DFT results

r2SCAN+rVV10 gives the reaction O-H* + SnCl4 → O-SnCl3* + HCl (first ligand exchange) on OH-terminated β-Ga2O3(010) with 5.8 terminal OH/nm² plus 5.8 bridging OH/nm² (1.37 nm² surface cell) a length of the new Sn-O bond in the product of 1.98 Å.

r2SCAN+rVV10 predicts that the etch step (*N)2SnF2 + H2O(g) → (*N)SnF2(OH) + *NH (H2O breaking the Sn-N back bond; once the site has reacted with 1 HF; Sn in place of the reacting Si atom; the site also has a dative bond to *NH2) on β-phase Si3N4 (0001) surface functionalized with NH2 at 6.0 groups/nm² and NH at 6.0 groups/nm² (1.50 nm² surface cell) has a length of the new Sn-O bond in the product of 1.97 Å and a length of the new N-H bond in the product of 1.02 Å.

r2SCAN+rVV10 gives the reaction O-H* + SnMe4 → O-SnMe3* + CH4 (first ligand exchange) on bixbyite In2O3(111) with a bridging hydroxyl coverage of 3.4 OH/nm² (1.78 nm² surface cell) a length of the new Sn-O bond in the product of 2.06 Å.

r2SCAN+rVV10 gives the reaction O-H* + SnCl4 → O-SnCl3* + HCl on dried amorphous SiO2, with strained, exposed Si and 1.4 free OH per nm² (1.45 nm² cell) (remark: one patch of a glass that a learned potential made; the slab has a lower form) a length of the new Sn-O bond in the product of 1.94 Å.

r2SCAN+rVV10 gives the reaction O-H* + Sn(NMe2)4 → O-Sn(NMe2)3* + HNMe2 (first ligand exchange) on monoclinic HfO2(001) ALD starting surface with 7.6 bridging hydroxyls (OH) per nm² (1.06 nm² surface cell) a length of the new Sn-O bond in the product of 2.02 Å.

r2SCAN+rVV10 predicts that the reaction O-H* + Sn(iPr)(NMe2)3 → O-Sn(iPr)(NMe2)2* + HNMe2 (first ligand exchange) on hydroxylated wurtzite ZnO(0001), with 5.6 bridging OH per nm² (1.08 nm² cell) (remark: the polar slab has an unscreened field) has a length of the new Sn-O bond in the product of 1.93 Å.

r2SCAN+rVV10 gives the reaction O-Sn(iPr)(NMe2)2* + H2O → O-Sn(iPr)(NMe2)(OH)* + HNMe2 (co-reactant's ligand exchange; following O-H* + Sn(iPr)(NMe2)3 → O-Sn(iPr)(NMe2)2* + HNMe2; the grafted Sn is bonded to two O of the surface) on amorphous InGaZnO4 with 6.9 OH per nm² (1.16 nm² cell) (remark: one patch of a glass that a learned potential made) a length of the new Sn-O bond in the product of 1.99 Å.